DFT results

BCl₃/α-cristobalite SiO₂(101), single-silanol density 4.9 nm⁻², molecularly adsorbed at 0.61 per nm²; r²SCAN+rVV10; Bader charge on the adsorbate (net, positive for electron loss) 0.00 e; VL shift upon adsorption 0.55 eV
cyclo[C(C(CH3)2)CHCHC(CH3)(O)CHCH] adsorbed on Ru(10-11); rev-vdW-DF2; Bader charge on the adsorbate (net) -0.97 e; adsorbate-induced work function change, one adsorbate per 1.59 nm² -0.87 eV; ω_max of the adsorbate (harmonic) 3086 1/cm
Mo(N(CH3)2)4 adsorbed on Mo(110) precovered with 4.6 NH per nm², 1.75 nm² of surface per periodic cell; rev-vdW-DF2; Bader charge on the adsorbate (net) -0.70 e; adsorption-induced work function shift Δφ -0.76 eV; ω_max of the adsorbate (harmonic) 3101 1/cm
HCl adsorbed on the Ir(111) surface precovered with 7.8 × 10^14 Cl atoms/cm², 1.03 nm² of surface per periodic cell; rev-vdW-DF2 (remark: the search may have missed a lower arrangement of the layer); Bader charge on the adsorbate (net) -0.02 e; adsorption-induced work function shift Δφ 0.29 eV; ω_max of the adsorbate (harmonic) 2620 1/cm